Computed values

heavily doped InGaZnO₄ (R3m) in which 1.4×10²¹ rhenium atoms per cm³ replace 11.1% of the zinc atoms, layer-segregated Ga–Zn crystal, periodic neutral dopants, host r2SCAN lattice, Wyckoff site symmetry 1, SOC off
functional: TASK on r2SCAN geometries
remark: not checked against measurements; another form is close in energy, and other methods may prefer it
majority-channel Re d-level centroid in the conduction band, E − E_VBM: 5.20 eV
bottom of the majority-spin Re d level in the conduction band, above the valence band edge: 5.06 eV
majority-spin Re d band top in the conduction band, referenced to the valence band maximum: 5.35 eV
filling of the majority-spin Re d level in the conduction band: 0.0 %
PDOS weight on Re of the majority-spin Re-d conduction-band level: 49 %